- freestanding ZrO₂ membrane with (011) faces and 12 cation layers, derived from the polar oIII polymorph (Pca2_1), P along c, 1 F⁻ adsorbed on the P+ surface and 1 F substituting for O on the P− surface per 38 Å²: r2SCAN+rVV10 (remark: not checked against measurements) effective coordination number (ECoN) of cation layer 1 from the positive polar face 5.5, effective coordination number (ECoN) of cation layer 2 from the positive polar face 6.5, effective coordination number (ECoN) of cation layer 3 from the positive polar face 6.8, effective coordination number (ECoN) of cation layer 4 from the positive polar face 6.7, effective coordination number (ECoN) of cation layer 5 from the positive polar face 6.7, effective coordination number (ECoN) of cation layer 6 from the positive polar face 6.7
- SnO₂ (P42/mnm) doped on the O site at an atomic ratio S/(S+O) of 3.12% (1.7×10²¹ cm⁻³), periodic array of neutral dopants, at the undoped r2SCAN lattice, site symmetry m, no spin-orbit coupling: HSE06 on r2SCAN geometries (remark: not checked against measurements; another form is close in energy, and other methods may prefer it) doping-induced valence band edge shift (aligned at the host cores) -0.149 eV, Bloch spectral weight of the VB edge 76 %, atom-projected weight of S at the valence band edge E_V 3.8 %, change in CBM energy due to doping, with the host atom cores as reference 0.162 eV, unfolded weight at the conduction band edge E_c 96 %, S-projected weight of the conduction-band edge 2.3 %